Simulation summary

r²SCAN+rVV10 run on PaCa2Rb3Se6 [C2/m] finished: mean Bader basin volume (Rb) = 28.5 Å³, mean Bader basin volume (Ca) = 14.2 Å³, mean Bader basin volume (Pa) = 20.1 Å³, mean Bader basin volume (Se) = 39.5 Å³
r²SCAN run on USc3Li3Se8 [R-3m] finished: mean Bader basin volume (Li) = 4.1 Å³, mean Bader basin volume (Sc) = 10.8 Å³, mean Bader basin volume (U) = 19.9 Å³, mean Bader basin volume (Se) = 34.7 Å³
r²SCAN run on Ni10Ga3Al3 [Pm] finished: mean Bader basin volume (Ni) = 13.1 Å³, mean Bader basin volume (Ga) = 11.8 Å³, mean Bader basin volume (Al) = 5.4 Å³
r²SCAN+rVV10 run on C19H16N2OS [P1] finished: mean Bader basin volume (C) = 10.1 Å³, mean Bader basin volume (H) = 6.1 Å³, mean Bader basin volume (O) = 16.3 Å³, mean Bader basin volume (N) = 14.8 Å³, mean Bader basin volume (S) = 30.5 Å³